formula, symmetry, case, method, min. W-C distance at max. stress (neighbors defined at zero strain) [angstrom], length of the longest original W–C bond at the stress maximum [angstrom]
tungsten monocarbide, "P-6m2, hexagonal", "WC-type, (10-10)[0001] shear, other stress components relaxed", r²SCAN, 2.09, 2.48